- Ag2In2GaSn3 [No. 21]: r²SCAN (remark: doubtful: the cell and its end members may not have kept one structure) E_mix (ref. Ag2In3Sn3 and Ag2Ga3Sn3, both C222) 4.037 meV atom⁻¹